Calculated properties

| Formula | Space group | Functional | Remark | Enthalpy of mixing ΔH_mix from the R-3m end members Y2C and Sc2C [meV/atom] |
|---|---|---|---|---|
| yttrium scandium carbide (YSc3C2) | R-3m, no. 166 | SCAN | doubtful: it includes the strain energy of another functional's geometry | 20.00 |